Simulation summary

## Cl1 Cu1 Mg1 P1 (space group Pmm2), +0.75% uniaxial strain parallel to [100]
PW91 results
cell volume per atom: 22.8 A^3/atom